DFT results

Formula, Symmetry, System, Method, Remark, Result, experiment
monoclinic ordered Ta0.25Nb0.75As0.25P0.75, "Cm, monoclinic", "(010)-oriented surface, 5.0 Å film", DFT-PBEsol, -, average nearest-neighbor distance ⟨d_NN⟩ 2.442 Å; distance between the top and bottom atomic planes of the slab 3.530 Å; smallest interatomic separation 2.340 Å, -
Bi5SbSeTe8, Cm, "sheet, 2 layers", PBE+D3(BJ), -, conduction band minimum below the vacuum level 4.5 eV, -
hexagonal Ru3Ga, "P6_3/mmc, hexagonal", -, SevenNet-l3i5 (machine-learned potential), -, E_form 0.0 eV atom⁻¹, -
monoclinic GeP, "C2/m, monoclinic", "two-dimensional (2D) nanosheet, 3 layers", r2SCAN+rVV10, -, ionisation energy 5.0 eV, -
monoclinic ordered Sn0.5Ge0.5SSe, "Pm, monoclinic", "two-dimensional (2D) nanosheet, 3 layers", vdW-DF-C09, doubtful, conduction band minimum below the vacuum level 5.6 eV, -
CsCl-type LaZn, Pm-3m, -, DFT-PBEsol, -, calculated electronic band gap 0.0 eV, "band gap = 0 eV (B2, a metal, no gap)"
Na8SeS3, Pm-3m, -, DFT-PBEsol, -, E_form -1.1 eV atom⁻¹, -
tetragonal ordered HfGe0.5Si0.5O4, "I-4, tetragonal", "neutral interstitial O, 24-atom cell", DFT-PBE, -, greatest distance moved by any host atom 0.858 Å, -
monoclinic ordered TiSi0.5Ge1.5, "C2, monoclinic", "(100)-oriented surface, 4.3 Å film", DFT-r2SCAN, doubtful: it includes the strain energy of another functional's geometry, surface energy σ 1.3 J/m², -
monoclinic TiSiN2O, "P2_1, monoclinic", -, DFT-PBE, doubtful, harmonic average of the effective mass of holes over crystal directions 2.388 m_0, -
TaCu, R-3m, "(11-20) surface, 7.0 Å film", DFT-PBE, -, WF 3.7 eV, -
ordered In0.5Ga0.5Sb, -, "(11-20) slab, about 9 Å thick, with P for the outermost Sb", DFT-PBEsol, -, conduction band minimum below the vacuum level 3.9 eV, -
orthorhombic Co2As, "Pnma, orthorhombic", -, DFT-PBEsol, -, theoretical density 9.393 g/cm^3; average nearest-neighbor distance ⟨d_NN⟩ 2.296 Å; unit-cell parameter a 5.372 Å; b 3.651 Å; lattice parameter c 6.951 Å; average distance between As and its 9 nearest neighbours 2.384 Å, Co2As (phase not stated): density = 8.28 g/cm³
monoclinic ordered FeGe0.5Si0.5, "P2_1, monoclinic", -, DFT-PBE, -, smallest interatomic separation 2.299 Å, -
MgAl2, Cmmm, -, EAM (force field), -, cell volume per atom 18 A^3/atom, -
ordered Sb2Se0.5Te2.5, -, "neutral Te monovacancy (site 2 of 3) in a sheet, 20-atom cell", DFT-r2SCAN, -, calculated largest energy gap near the Fermi level 0.347 eV; calculated occupied-unoccupied gap 0.313 eV, -
TiZn, -, "(110) slab, about 9 Å thick, with Al for the outermost Zn", DFT-PBEsol, -, magnetization M 0.1 μB/atom, -
orthorhombic ordered Ga0.5Al0.5As0.5P0.5, "I2_12_12_1, orthorhombic", -, DFT-PBE, -, cell volume per atom 22 A^3/atom, -
monoclinic ordered Cd0.5Mg0.25Zn0.25S0.75Te0.25, "Pm, monoclinic", "neutral antisite Cd on the Zn sublattice, 32-atom cell, from the pure elements", AM05, doubtful: it includes the strain energy of another functional's geometry, energy of formation 0.3 eV, -
rhombohedral MgIn2Se4, "R-3m, rhombohedral", "Fe at the Mg position, 1 in 4", rev-vdW-DF2, -, largest atomic spin magnetic moment 3.323 μB, -
MgZn2O3, -, "(010) film, about 15 Å thick ({110} on the underlying cubic axes), with Cu for the outermost Zn", DFT-r2SCAN, -, calculated electronic band gap 0.0 eV, -
Na2AgAs, Cmcm, -, DFT (LDA), -, E_form -0.4 eV atom⁻¹, -
trigonal Fe3Co10Ni, "P3m1, trigonal", "Cr at the Fe position (site 2 of 3), 16.7% Cr", DFT-r2SCAN, doubtful, DOS near E_F (about ±0.4 eV) 0.839 states/eV per atom; spin polarization near E_F -60.78 %; total spin magnetic moment of the cell 47.54 μB; largest atomic spin magnetic moment 2.732 μB, -
tetragonal ordered Si0.75Sn0.25, "P-4m2, tetragonal", "As at the Si position (next to 4 Si), under +1.6% of biaxial strain in the (001) plane, 1 in 24", DFT-HSE06, -, calculated largest energy gap near the Fermi level 0.543 eV; calculated occupied-unoccupied gap 0.000 eV, -